Computed values

HfRhIn (space group F-43m) / DFT (r2SCAN) / magnetic moment per atom 0.2 Bohr magnetons per atom
Sb (space group P4_132) / DFT (PBE) / ρ 6.58 g/cm³ / energy relative to the most stable decomposition products 259 meV atom⁻¹ / crystal binding energy relative to isolated atoms 2.44 eV/atom / DOS at the Fermi level 0.55 per eV per atom; vs experimental value: Sb (R-3m): cohesive energy = 264.4 kJ/mol; Sb (trigonal, R-3m): density = 6.62 g/cm³ (293 K)
Dy4MgSb5 (space group I4/m) / DFT (r2SCAN) / formation energy -1.1 eV/atom
RbTaS3 (space group Cmc2_1) / r2SCAN+rVV10 / ρ 4.68 g/cm³ / energy relative to the most stable decomposition products -22 meV atom⁻¹ / crystal binding energy relative to isolated atoms 5.01 eV/atom
Li2SnCl6 (space group P-31c) / DFT (r2SCAN) / ρ 2.86 g/cm³ / energy relative to the most stable decomposition products 16 meV atom⁻¹ / crystal binding energy relative to isolated atoms 3.13 eV/atom
PtTe (space group R-3m) / r2SCAN+rVV10 / ρ 11.26 g/cm³ / energy relative to the most stable decomposition products 154 meV atom⁻¹ / crystal binding energy relative to isolated atoms 4.53 eV/atom / DOS at the Fermi level 0.49 per eV per atom
Ba2Yb(BO3)2 (space group C2/m) / DFT (r2SCAN) / atomic volume 14 Å³ per atom
ordered Mg1.5Zn0.5MnP2 (space group P3m1) / r2SCAN+rVV10 / ρ 3.48 g/cm³ / crystal binding energy relative to isolated atoms 3.46 eV/atom
xenotime-type ScPO4 / DFT (PBEsol) / αK_T (PBEsol, 300 K) 2.47 MPa/K
LaLuTeSe2 (space group Cmcm) / DFT (r2SCAN) / formation energy -2.0 eV/atom
CdBrF (space group Pmmn) / r2SCAN+rVV10 / calculated band gap Eg 2.4 eV
CsLa2Cl7 (space group Cmcm) / a learned potential, on a structure that the potential relaxed and DFT didn't / V_MLIP (MLIP-relaxed geometry, not DFT-relaxed) 29.48 Å³ per atom / E_f (MLIP energy and geometry, not DFT-relaxed) -2.686 eV/atom / MLIP energy above competing phases (MLIP-relaxed structure, no DFT relaxation) 37 meV atom⁻¹